First-principles data

Within TPSS, thortveitite-type indium digermanate (+2% uniaxial strain along [010]) is found to have a direction-averaged hole mass mh (harmonic mean) of 1.361 m0.
Within PBE, NbVO5 (Cm) is found to have a direction-averaged hole mass mh (harmonic mean) of 2.372 m0.
Within r2SCAN, Sc5BN6 (P3m1) (remark: doubtful) is found to have a direction-averaged hole mass mh (harmonic mean) of 3.099 m0.
Within PBE, an atomically thin sheet of germanium(II) sulfide (+1.2% biaxial strain in its plane) is found to have a direction-averaged hole mass mh (harmonic mean) of 0.808 m0, a strain energy of 1.564 meV atom⁻¹ and an average in-plane stress (tensile positive) of 0.498 N/m.
Within PW91, CdAl2Se2Te2 (C2) is found to have a direction-averaged hole mass mh (harmonic mean) of 0.326 m0.
Within PBEsol, Li2BiVO6 (R3) (on the lattice of Li2BiNbO6) (remark: doubtful) is found to have a direction-averaged hole mass mh (harmonic mean) of 1.604 m0.
Within GFN1-xTB (tight binding), B5P3As2 (R3m) is found to have a direction-averaged hole mass mh (harmonic mean) of 0.220 m0, a G_VRH of 133.3 GPa, a Hill Young's modulus EH of 313.0 GPa, a single-crystal elastic constant C11 of 352.9 GPa and a single-crystal elastic constant C12 of 71.80 GPa.
beta-salt of tartar (C2/c) was studied in mBJ (remark: doubtful), where its direction-averaged hole mass mh (harmonic mean) equals 7.468 m0.